{"compound": "LaGaSb₂", "space_group": "No. 20", "method": "r²SCAN+rVV10", "imaginary part of the interband dielectric function at 0.5 eV": 28, "imaginary part of the interband dielectric function at 0.75 eV": 30, "imaginary part of the interband dielectric function at 1 eV": 22, "imaginary part of the interband dielectric function at 1.25 eV": 15, "imaginary part of the interband dielectric function at 1.5 eV": 16, "imaginary part of the interband dielectric function at 2 eV": 16}
{"compound": "Y₅GeS₅", "space_group": "No. 12", "method": "r²SCAN", "elastic stiffness constant C11 [GPa]": 136, "elastic stiffness constant C12 [GPa]": 25.3, "elastic stiffness constant C13 [GPa]": 41.8, "elastic stiffness constant C22 [GPa]": 190, "elastic stiffness constant C23 [GPa]": 26.3, "elastic stiffness constant C33 [GPa]": 152}
{"compound": "LiAuThTe₃", "space_group": "No. 63", "method": "r²SCAN+rVV10", "E_hull [meV/atom]": 39, "cohesive energy [eV per atom]": 4.21, "calculated density [g cm⁻³]": 7.54, "E_form (SOC) [eV per atom]": -0.995}
{"compound": "Ca₆Pt₅Ag", "space_group": "No. 65", "method": "r²SCAN", "imaginary part of the interband dielectric function at 3 eV": 5.7, "imaginary part of the interband dielectric function at 5 eV": 4.2}